Simulation summary

When ordered NaBeP0.5As0.5 (space group P-6m2) is calculated with LDA, the average electron effective mass is 0.51 m_e.
We ran PBEsol+SOC on FeHfIrZn (space group F-43m) and found that its magnetization M is 0.22 Bohr magnetons per atom.
We ran rev-vdW-DF2 on Nb2S8SnTi (space group P-1) (uniaxial [001] strain of +3%) and found that its calculated band gap Eg is 0.00 eV.
When HgSTe2Zn2 (space group Imm2) is calculated with revTPSS (remark: doubtful: it includes the strain energy of another functional's geometry), the formation enthalpy is -0.30 eV atom⁻¹.
We ran r²SCAN on AuLaSe2 (space group C2/m) (constrained to the LaAuS2 lattice) and found that its frequency of the lowest Γ-point optical mode (negative values denote imaginary frequencies) is 10.15 cm-1, its average high-frequency dielectric constant is 7.122 and its long-wavelength refractive index n∞ averaged over polarisation directions is 2.669.
We ran WC on AsAuBa2 (space group Fm-3m) and found that its calculated lowest direct band-gap energy E_dir is 0.755 eV.
We ran r²SCAN on Ca2HfOS3 (space group Immm) and found that its reciprocal of the direction-averaged inverse hole effective mass is 0.558 m_e.
When La6N4SeS (space group C2/m) is calculated with PBEsol, the formation enthalpy is -1.65 eV atom⁻¹.